VBr$_3$, ultrathin sheet by r2SCAN (remark: doubtful: the cells may be in different spin or electronic states, so their differences needn't come from the stated change) -> calculated band gap 0.00 eV
Rh$_5$Fe in No. 123 by PBEsol (remark: not the ground state) -> lattice constant a 2.665 Å, lattice constant c 11.10 Å, density 12.02 g/cm³, mean distance to the nearest neighbour 2.618 Å, shortest distance from Fe to its first shell of neighbours 2.571 Å, longest distance from Fe to its first shell of neighbours 2.665 Å